Calculations on Mg₂GeO₂Se₂ (Cm) with PBEsol yield a cell volume per atom of 20.0 A^3/atom.